Computed values

Crystal, Space group, Case, Functional, Remark, Calculated Eg [eV], experiment
Zr2NbSiC4, "P3m1, No. 156", -, hybrid DFT (HSE06), -, 0.00, -
trigonal elemental selenium, "P3121, No. 152", -, HSE06+D3, doubtful: two programs disagree under rev-vdW-DF2, 2.12, band gap 1.74 eV
ZrWNbC3, P3m1, -, DFT-PBEsol, -, 0.00, -
Zn3MgCsAs3, "Pmm2, No. 25", using the CsCdZn3As3 cell parameters, PBEsol+D3, -, 0.16, -
Co6PdPt5, "Immm, No. 71", -, DFT-PBEsol, -, 0.00, -
RhSrO6Br, "P312, No. 149", -, MS2, -, 1.04, -
CaV2O6, P-31m, on the lattice of SrV2O6, B3LYP, -, 3.36, -
TaHf2S5Te, "P3m1, No. 156", under biaxial strain of -0.8% in the (0001) plane, r2SCAN+D3(BJ), -, 0.00, -
gallium monosulfide, "Pnnm, No. 58", -, hybrid DFT (HSE06), -, 3.04, GaS (β): band gap 2.5 eV (indirect)
AgCuN2C2O2, "P-1, No. 2", "0% unlike-species pairs, P-1 ordering", HSE06+D3(BJ), -, 0.00, -
Al3B4P5As2, Imm2, +0.75% biaxial strain in the (010) plane, hybrid DFT (HSE06), -, 0.72, -
AuCaAs, "P-6m2, No. 187", +2.4% uniaxial deformation along [1-100], MS-PBEl, -, 0.00, -